First-principles data

an antiparallel bilayer of H-WTe2 on HfS2 with its upper layer shifted 5/6 of the cell's long diagonal from AbC CbC stacking, sites lettered from the bottom, anions in capitals, strained to a common lattice, AbC AcA is at 1/3 by r2SCAN+rVV10 (remark: not checked against measurements; rough, as the gap is nearly or fully closed) -> energy relative to AbC AcA stacking 55.71 meV per unit cell, interlayer distance between facing atomic planes 3.648 angstrom, change in electrostatic potential from the bottom vacuum to the top vacuum 278.6 mV